First-principles data

At the HSE level, InSn7 in I-42m shows a lowest ω_opt(Γ) (< 0 if imaginary) of 27.37 1/cm.
At the r²SCAN level, In4NAs3 in Amm2 (on the lattice of In4NP3) shows a lowest ω_opt(Γ) (< 0 if imaginary) of 25.18 1/cm.